Calculated properties

Q: What does PBEsol on r2SCAN+rVV10 geometries give for perovskite SrTiO3 with 1 La for Sr and 1 Al for Ti in 4 formula units (lowest arrangement found, (001) film at -3% biaxial strain, space group P2, pseudocubic axes a ≤ b) (remark: not checked against measurements; for one orientation of the dopants)?
A: The average BEC of Ti along a is 6.47 e, the mean Born effective charge Z*bb of Ti is 6.79 e, the mean Z*cc(Ti) is 5.96 e, the average BEC of Al along a is 3.91 e, the mean Born effective charge Z*bb of Al is 3.83 e and the mean Z*cc(Al) is 3.91 e.

Q: What does PBEsol (partly with r2SCAN force constants) + T-matrix and Boltzmann transport give for La substituting for Ga in indium gallium zinc oxide in R3m (modeled as ordered, uncharged defects at 1E20/cm³) (remark: the same calculation in r2SCAN missed its lab check; the real, disordered material conducts heat much less well)?
A: The mode-averaged phonon-defect scattering rate at 0.5 THz with only the interatomic force constants (IFCs) perturbed is 0.016 ns⁻¹, the mode-averaged phonon-defect scattering rate at 1 THz with only the interatomic force constants (IFCs) perturbed is 0.31 ns⁻¹, the mode-averaged phonon-defect scattering rate at 1.5 THz with only the interatomic force constants (IFCs) perturbed is 2.5 ns⁻¹, the mode-averaged phonon-defect scattering rate at 2 THz with only the interatomic force constants (IFCs) perturbed is 72 ns⁻¹, the mode-averaged phonon-defect scattering rate at 3 THz with only the interatomic force constants (IFCs) perturbed is 67 ns⁻¹ and the mode-averaged phonon-defect scattering rate at 4 THz with only the interatomic force constants (IFCs) perturbed is 53 ns⁻¹.

Q: What does RPBE give for an isolated Co adatom on Cu(111) covered with 0.25 ML of S (remark: the same calculation in r2SCAN+rVV10 missed its lab check on metal adatoms; the added element's arrangement is assumed)?
A: The energy of adsorption from the free atom (negative for stable adsorption) is -3.491 eV.

Task: estimate the DFT (r2SCAN) result for Al on Cu's site in CuAl in C2/m (site of multiplicity 2 and symmetry 2/m, cell with β = 125°).
Answer: relaxation volume in a 100-site supercell 6.7 Å^3

Task: estimate the DFT (r2SCAN) result for N at the Rh(111)/TiN(111) coincidence interface with Ti-terminated TiN (one solute atom per 1.00 nm², with TiN strained -0.4% and -0.4% to fit a 16:13 surface-cell match at 13.9° rotation) (remark: not checked against measurements; an idealized interface, with no sites tried inside the TiN).
Answer: solute trapping energy at the most stable trap site relative to an interstitial site in bulk Rh, negative if trapped -2.04 eV

Q: What does r2SCAN-D4//ωB97X-D3(BJ) give for an intermediate of the gas-phase oxidative addition Rh(acac)(CO) + SiH2Cl2 → Rh(SiH2Cl)(acac)Cl(CO) (singlet, with both the old and the new bonds; acac: acetylacetonate) (remark: not checked against measurements)?
A: The relative enthalpy at 298 K (vs. separated reactants) is -102.7 kJ/mol.

Q: What does binary-encounter-Bethe (BEB) theory on Hartree-Fock orbitals with an ωB97M-V threshold give for gaseous Pt(OAc) (name: (acetato)platinum) (remark: not checked against measurements; its ionization threshold is unsure; Hartree-Fock's electronic state may differ from DFT's)?
A: The electron-impact ionisation rate coefficient for Maxwellian electrons at kT = 2 eV is 3.2e-16 m³/s, the electron-impact ionisation rate coefficient for Maxwellian electrons at kT = 3 eV is 2.6e-15 m³/s, the electron-impact ionisation rate coefficient for Maxwellian electrons at kT = 5 eV is 1.7e-14 m³/s and the electron-impact ionisation rate coefficient for Maxwellian electrons at kT = 10 eV is 8.8e-14 m³/s.

Task: estimate the r2SCAN + harmonic transition-state theory result for a Si-centred dangling bond with mixed Si₂Ge back-bonding in HfO2/SiO2/Si0.75Ge0.25(001) strained to Si (0.4 Å into the Si0.75Ge0.25 from interface 1, the upper (001) face of Si0.75Ge0.25 against SiO2, total charge 0, reaction: Si-H → bare Si + H in a nearby bond) (remark: one path at one site in one model; only H's modes are counted; no tunnelling; the same calculation in HSE06 missed its lab check).
Answer: KIE (kH/kD) of the forward reaction at 125 °C 1.9 and KIE (kH/kD) of the forward reaction at 400 °C 1.6

Q: What does r2SCAN+rVV10 give for the reaction Si(nBu)(OH)3 → Si(nBu)(OH)2* + OH* (Si(nBu)(OH)3 = butyltrihydroxysilane) on clean (110) surface of molybdenum (slab cell with a surface area of 1.12 nm²)?
A: The transition-state Bader charge of the reacting Si atom is 2.09 e and the transition-state Bader charge of the reacting O atom is -1.30 e.

Task: estimate the ωB97M-V//ωB97X-D3(BJ) result for the dissociative (e,2e) reaction of gas-phase TeOCl leading to neutral TeCl and the O⁺ ion (remark: not checked against measurements).
Answer: thermodynamic threshold (T = 0 K) 17.25 eV

Task: estimate the RPBE ΔSCF on r2SCAN+rVV10 geometries result for a C atom (in CH3Cl2Si; bonded to 3 H and Si) of reacted SiMeCl3 (split into CH3Cl2Si (on Rh) and Cl (on Rh)) on pristine rhodium (111) substrate (surface concentration Γ = 1.01 nm⁻²) (remark: its lab check passed, but had no case like this; other products may be lower).
Answer: BE(C 1s) relative to the Fermi edge with single-line experimental calibration 284.08 eV

Q: What does rev-vdW-DF2 give for the reaction CH3C(CH3)C(CH3)CH3* → CH3C(CH2)C(CH3)CH3* + H* on Al-terminated RuAl(100) (remark: not checked against measurements)?
A: The energy change of the surface reaction, each species adsorbed on its own is -0.35 eV.